Calculated properties

Task: estimate the r²SCAN+rVV10 result for a neutral Te atom on Si's site in bare Si(001)-2×1 surface (2.36 nm² surface cell) (remark: includes a rearrangement of the surface).
Answer: mean length of the Te atom's bonds to the host (in the top atomic layer) 2.66 Å, mean length of the Te atom's bonds to the host (in the third atomic layer (under a dimer row)) 2.60 Å and mean length of the Te atom's bonds to the host (in the fourth atomic layer (under a dimer row)) 2.80 Å

Task: estimate the DD-r²SCAN result for the (F$_{N}$ + V$_{Ga}$) complex in wurtzite gallium(III) nitride (minimum-energy configuration at every charge state) (remark: not checked against measurements).
Answer: relaxation volume (charge -1, Fermi level at the valence band top) 4.3 Å³, relaxation volume (charge -1, Fermi level at the conduction band bottom) -1.8 Å³, slope of the formation energy with tensile biaxial strain in the (001) plane (charge -1, Fermi level at the valence band top) -71 meV/%, slope of the formation energy with tensile strain under uniaxial stress along [100] (charge -1, Fermi level at the valence band top, minimum over orientations) -24 meV/% and slope of the formation energy with tensile strain under uniaxial stress along [100] (charge -1, Fermi level at the valence band top, maximum over orientations) -24 meV/%

Q: What does r²SCAN give for a Ga atom (neighbours O at 1.86, 1.91 and 1.96 Å; H at 2.02 Å; nearest metal Zn at 2.75 Å; 1.68 Å from the defect) with the most spin in its sphere at an O vacancy holding one H (charge 0; as H on metal; the missing O was bonded to 2 Ga and 2 Zn; nearest metals Ga at 1.7 Å, Ga at 1.9 Å, Zn at 2.2 Å, Zn at 2.4 Å and Zn at 3.5 Å) in amorphous gallium-zinc oxide (1:1 Ga:Zn) (remark: not checked against measurements; a learned potential made the glass; this method's Ga and In couplings were 30 to 70% too small in two measured radicals; the isotropic part lacks core polarization; this form is never the stable one in HSE06)?
A: The isotropic ⁶⁹Ga hyperfine coupling is 2168 MHz, the principal ⁶⁹Ga hyperfine value (smallest in size) is 2102 MHz, the principal ⁶⁹Ga hyperfine value (middle in size) is 2109 MHz and the principal ⁶⁹Ga hyperfine value (largest in size) is 2291 MHz.

Task: estimate the LAK on r²SCAN geometries result for an O atom (bonded to 2 In and 2 Ga; 3.51 Å from the defect) at an O vacancy with two H 2.1 and 4.1 Å away (charge +2; as one H on metal and a hydroxyl; the missing O was bonded to 1 In and 2 Ga; the metals nearest to the vacant site are Ga at 2.4 Å, In at 2.5 Å, Ga at 2.6 Å, In at 3.2 Å and In at 3.3 Å) in amorphous indium gallium zinc oxide with an atomic ratio of In:Ga:Zn = 3:2:1 (remark: such values missed their lab check; a learned potential made the glass).
Answer: quadrupole coupling C_Q of ¹⁷O -2.72 MHz

Task: estimate the PBEsol with a finer k-mesh on r²SCAN+rVV10 geometries result for a short-circuited TiN(111)/Hf$_{0.5}$Zr$_{0.5}$O$_{2}$(001)/TiN(111) capacitor with a polar Pca2_1 film and N-terminated electrodes (film: 8 cation layers of ordered alloy, electrodes: rock-salt TiN strained to film, model: abrupt and single-domain, P reference: cubic fluorite, top interface: 1/2 H added per outermost cation, P direction: toward top) (remark: not checked against measurements; an electrode reconstructed; an electrode reconstructed in the reference capacitor; includes any change in the interface's reconstruction).
Answer: energy change from the stoichiometric interface (relative to H2 at 0 K, uncorrected) -0.72 eV per H added

Q: What does rev-vdW-DF2 with HSE06 band edges give for the Sr$_{B}$ defect in c-boron nitride (chemical potentials referenced to the elemental phases) (remark: not converged with the cell's size; not checked against measurements)?
A: The formation energy with Fermi level in mid gap is 14.08 eV and the most stable charge with Fermi level in mid gap is -1 e.

Q: What does DD-r²SCAN give for C on O's site in monoclinic ZrO2 [P21/c] (on the O site with 3 Zr neighbours at a mean 2.09 Å, net spin 2 μB at charge +2 and 1 μB at charge +1, in a metastable form at charge +1) (remark: one charge is never the lowest (negative U); the spin is unsure; such values missed their lab check)?
A: The emission width at 0 K (electron capture at charge +2) is 0.54 eV.

Task: estimate the r²SCAN-D4/SMD//B3LYP-D4 result for the aqueous oxidation of the Si-H bond of Si(OSiH3)(SiH3)2-H (a cluster model of silicon's native oxide) by peracetic acid with HF (3 further explicit waters, etchant at 1 mol/L, its parts already together, an alternative to the lowest path found, one-step oxidation) (remark: this method missed its lab check).
Answer: Gibbs energy barrier at 25 °C (largest rise from the reactants or any minimum reached first) 79.5 kJ/mol

Q: What does B3LYP-D4/C-PCM give for TS3 for Ge–O cleavage by HF in the GeO$_{2}$ cluster model Ge(OH)$_{3}$-OGe(OH)$_{3}$ in aqueous solution (6 further explicit waters, etchant at 1 mol/L, associative path; at this point: Ge-O breaks)?
A: The Ge-O distance (bond to the leaving group) is 2.754 Å and the magnitude of the imaginary frequency is 35 cm-1.

Task: estimate the r²SCAN result for an O atom (bonded to 3 Ga; 2.64 Å from the defect) at an O vacancy holding one H (charge -1; as H on metal; the missing O was bonded to 3 Ga; nearest metals Ga at 1.5 Å, Ga at 1.7 Å, Ga at 2.0 Å, Ga at 3.1 Å and Ga at 3.3 Å) in Ga$_{2}$O$_{3}$ in the amorphous phase (remark: such values missed their lab check; a learned potential made the glass; metals trap two of the electrons).
Answer: quadrupole coupling C_Q of ¹⁷O 4.67 MHz and field-gradient asymmetry η 0.54

Task: estimate the HSE06+rVV10 on r²SCAN+rVV10 geometries result for one rhenium atom on free-standing monolayer 1H-WSe$_{2}$ with a vacancy of one tungsten and three of its selenium neighbours (cut from the upper face) (adsorption from the upper side, 77 sheet atoms per supercell).
Answer: highest filled level relative to the vacuum (on the atom's side) -5.51 eV and lowest empty level relative to the vacuum (on the atom's side) -4.62 eV

Task: estimate the r²SCAN result for an O atom (bonded to 2 Ga and 1 Zn; 2.82 Å from the defect) at an O vacancy (charge 0; the missing O was bonded to 1 In and 2 Ga; nearest metals Ga at 1.6 Å, In at 1.7 Å, Ga at 2.8 Å, Ga at 3.2 Å and Ga at 3.6 Å) in amorphous In-Ga-Zn oxide (In:Ga:Zn = 2:3:1) (remark: not checked against measurements; a learned potential made the glass; includes a lasting rearrangement of the glass; with the core hole its sign may differ).
Answer: initial-state O 1s binding-energy shift (relative to its element's mean in the defect-free film) 0.20 eV and initial-state O 1s binding-energy shift (relative to the same atom without the defect) -0.10 eV